Simulation summary

Within RPBE, Cu adatom (single) on Cu(100), top layer Cu_3Ni in composition (remark: not checked against measurements; the added element's arrangement is assumed) is found to have a hopping barrier along the easiest diffusion direction of 0.621 eV and an exchange diffusion barrier with a surface atom of 0.746 eV.